Computed values

Compound	Symmetry	Method	Result
rhombohedral Y2VCo16	R3m	r2SCAN	site moments (V) -1.33 μB
monoclinic C12H17PS3	P21	r2SCAN+rVV10	field gradient Vzz (P) -0.96 ×10²¹ V/m²; field gradient's asymmetry (P) 0.43
LaPdAl	P-62m	r2SCAN	elastic constant (C11) 106 GPa; elastic constant (C12) 54.6 GPa; elastic constant (C13) 70.2 GPa; elastic constant (C33) 156 GPa; elastic constant (C44) 42.8 GPa
hexagonal MgWB4	P6/mmm	r2SCAN	states at the Fermi level 0.13 per eV per atom
TlV2Br6	C2/m	r2SCAN+U+rVV10	magnetisation 0.21 T; spin polarisation at Fermi level 100 %
RbF2	I4/mmm	r2SCAN	mean Bader charge (Rb) 0.92 e; mean Bader charge (F) -0.46 e
trigonal CsGaMo2O8	P-3m1	r2SCAN shifted to the HSE06 gap	refractive index at 589 nm (across c) 1.84; refractive index at 589 nm (along c) 1.86
YSc2Pt	Immm	r2SCAN	absorption of a small sphere in water (400 to 700 nm) 25 μm²/μm³; absorption of a small sphere in water (700 to 1350 nm) 6.9 μm²/μm³
orthorhombic Sr4CuAgN2	Amm2	r2SCAN	mean Bader basin volume (Sr) 20.3 Å³; mean Bader basin volume (Cu) 30.8 Å³; mean Bader basin volume (Ag) 34.3 Å³; mean Bader basin volume (N) 21.5 Å³
rhombohedral Pt4GaAl3	R3	r2SCAN	elastic constant (C11) 305 GPa; elastic constant (C12) 149 GPa; elastic constant (C13) 152 GPa; elastic constant (C33) 308 GPa; elastic constant (C44) 77.9 GPa; elastic constant (C14) 3.4 GPa
AgSbBr4	C2/c	r2SCAN+rVV10	hole density of states mass 0.81 m_e; effective density of valence states at 300 K 1.8e+19 per cm³; distance to the next valence band 0.14 eV
hexagonal Mg4Ir2InSi	P-6m2	r2SCAN	absorption of a small sphere in water (400 to 700 nm) 20 μm²/μm³; absorption of a small sphere in water (700 to 1350 nm) 6.6 μm²/μm³